| formula | case | method | remark | result |
|---|---|---|---|---|
| anatase-phase TiO2 with 1 Ti replaced by Ca and 2 O replaced by F in a cell of 16 formula units | space group P-4m2, lowest-energy configuration sampled, fully relaxed at zero pressure | r²SCAN+rVV10 | not checked against measurements | mean titanium–ligand distance 1.935 Å; ECoN(Ti) 5.8; mean calcium–ligand distance 2.290 Å; ECoN(Ca) 6 |
| rutile TiO2 with 1 Y for Ti and 1 Cl for O in 8 formula units | lowest arrangement found, stress-free, space group Cm | r²SCAN+rVV10 | not checked against measurements; its symmetry isn't settled | mean titanium–ligand distance 1.922 Å; smallest nearest-neighbor distance around Ti 1.760 Å; ECoN(Ti) 5.1; largest deviation of Ti from its ideal lattice site 0.44 Å; mean yttrium–ligand distance 2.249 Å; smallest nearest-neighbor distance around Y 2.228 Å |